1. L12 TiAl3 in Pm-3m: DFT-r2SCAN formation energy of the most stable exchange antisite pair 1.45 eV
2. BiAsO4 in P21/c: DFT-r2SCAN formation energy of the most stable exchange antisite pair 5.20 eV
3. ScSi3 in Cmcm: DFT-r2SCAN formation energy of the most stable exchange antisite pair 2.77 eV
4. ScAsTe in Pnma: r2SCAN+rVV10 formation energy of the most stable exchange antisite pair 1.11 eV